Computed values

- AlCu3(100) slab (space group Pmmn), 8.5 Å thick: PBE surface energy per unit area 1.3 J/m²
- TiSiO4 (space group C2/m), (100) surface, 13.3 Å film: MACE-MPA-0 (machine-learned potential) surface energy per unit area 0.8 J/m²
- Ni2FeMn(100) slab (space group I-4m2), 7.1 Å thick: PET-OMat-S (machine-learned potential) surface energy per unit area 2.3 J/m²
- rutile TiO2(100) slab (space group P4_2/mnm), 11.6 Å thick: SevenNet-l3i5 (machine-learned potential) surface energy per unit area 0.7 J/m² [experiment: TiO2 (rutile, P42/mnm): mean surface energy 2.2 J/m² (calorimetry)]
- InBr (space group Cmcm), (010) surface, 18.1 Å film: r2SCAN (remark: doubtful: it includes the strain energy of another functional's geometry) surface energy per unit area 0.1 J/m²
- TiCoSi (space group Pnma), (100) surface, 9.2 Å film: PBE surface energy per unit area 2.6 J/m²
- Ga2InAs3(11-20) slab (space group P3m1), 4.1 Å thick: PET-OMat-S (machine-learned potential) surface energy per unit area 0.4 J/m²
- HfO2(100) slab (space group P4_2/nmc), 7.1 Å thick: r2SCAN surface energy per unit area 1.3 J/m²
- Re2AlB2 (space group Cmmm), (110) surface, 11.7 Å film: r2SCAN surface energy per unit area 3.0 J/m²
- In3Ni2(0001) slab (space group P-3m1), 10.5 Å thick: LDA surface energy per unit area 1.3 J/m²
- CdSe (space group Fm-3m), (001) surface, 8.6 Å film: PET-OMAD-S (machine-learned potential) surface energy per unit area 0.3 J/m²
- Zn3Ge(100) slab (space group I4/mmm), 8.1 Å thick: PET-OMat-S (machine-learned potential) surface energy per unit area 0.4 J/m²
- güggenite (Cu2MgO3), (100) slab, 4.0 Å thick: PBEsol surface energy per unit area 1.0 J/m²
- SrB6(110) slab (space group Pm-3m), 8.9 Å thick: SevenNet-0+D3(BJ) (machine-learned potential) surface energy per unit area 2.6 J/m²
- Cd3S2Se (space group Imm2), (010) surface, 6.3 Å film: optB86b-vdW (remark: doubtful: it includes the strain energy of another functional's geometry) surface energy per unit area 0.5 J/m²
- Pb4Pt(101) slab (space group P4/nbm), 4.4 Å thick: PBE (remark: doubtful: it includes the strain energy of another functional's geometry) surface energy per unit area 0.3 J/m²
- WAl12 (space group Im-3), (001) surface, 3.8 Å film: PBEsol surface energy per unit area 1.4 J/m²
- SnOsS(100) slab (space group Pmn2_1), 6.1 Å thick: PBEsol surface energy per unit area 1.5 J/m²
- Ta2O5(010) slab (space group Cmmm), 19.3 Å thick: MACE-MPA-0 (machine-learned potential) surface energy per unit area 0.7 J/m²
- PdNi2 (space group P-3m1), (10-10) surface, 4.6 Å film: EAM (force field) surface energy per unit area 1.7 J/m²
- wurtzite BeO(10-10) slab (space group P6_3mc), 9.3 Å thick: PBE (remark: doubtful: it includes the strain energy of another functional's geometry) surface energy per unit area 1.7 J/m²
- MoGeSi(110) slab (space group I4mm), 11.5 Å thick: SevenNet-l3i5 (machine-learned potential) surface energy per unit area 1.4 J/m²
- AlPt2Mg(001) slab (space group P2_1), 10.0 Å thick: rev-vdW-DF2 (remark: doubtful: it includes the strain energy of another functional's geometry) surface energy per unit area 1.3 J/m²
- AlGa3N3P(010) slab (space group Cm), 5.0 Å thick: PET-MAD-S 1.6 (machine-learned potential) surface energy per unit area 1.2 J/m²